Calculated properties

optB88-vdW//rev-vdW-DF2 gives the elementary step RhO(CH2CHCHCH2)* + * → Rh(CH2CHCHCH2)* + O* on Rh(111) (remark: this method puts whole depositions too far uphill) a reaction energy (each species adsorbed separately) of -0.17 eV. ωB97M-V//r2SCAN+rVV10 predicts that the reaction Ru(chd)(CO)3 → Ru(chd)(CO)2* + CO (Ru(chd)(CO)3 = tricarbonyl(1,3-cyclohexadiene)ruthenium) at a full inhibitor layer of bis(dimethylamino)dimethylsilane (bound by SiMe2(NMe2)2 + H* → SiC4H12N* + C2H7N; 0.7 per nm²) on methylated a-SiO2 (SiOCH model) with 2.8 Si-CH3 and 1.4 OH per nm² (A = 1.45 nm² per cell) (remark: not checked against measurements; one patch of a glass that a learned potential made; the slab may have a lower form) has a reaction energy (from the separated reactants to the separated products) of 1.05 eV.